First-principles data

r2SCAN predicts that cubic LaCuO$_3$ (3 1 0) (remark: perhaps lowered by a distortion) has a surface energy γ of 1.4 J/m^2.